First-principles data

DFT-r2SCAN run on Cu2BeSiTe4 (No. 82), neutral tellurium vacancy (VTe) finished: net magnetic moment of the vacancy supercell relative to the pristine supercell = 0.00 μ_B
r2SCAN+rVV10 run on CaZn2As2 (P-3m1), neutral Zn vacancy finished: net magnetic moment of the vacancy supercell relative to the pristine supercell = 0.00 μ_B
DFT-r2SCAN run on niobium zinc carbide (Nb4ZnC3) (No. 194) finished: E_form = -0.58 eV/atom
r2SCAN+rVV10 run on sodium aluminum telluride (NaAlTe3) (No. 14) finished: G = 7 GPa, elastic modulus (E) = 19 GPa
DFT-HSE06 run on Ge3TeSe2 (No. 156) finished: computed minimum vertical gap between the valence and conduction bands = 0.90 eV
DFT-r2SCAN run on iridium germanide (IrGe4) (No. 152), nitrogen interstitial (N_i) finished: N binding energy (one added atom) = -0.73 eV, relaxation volume of one N interstitial = 7.3 Å^3, Δμ_tot of the cell upon incorporation of a single N atom = 0.00 μ_B
DFT-r2SCAN run on intermetallic Y2Ni2Ga (No. 71), (001) face, spin polarisation off finished: work function Φ = 2.40 eV
DFT-r2SCAN run on YCoSn (Pnma), (101) surface finished: non-dissociative H2O adsorption energy with the r2SCAN functional = -0.93 eV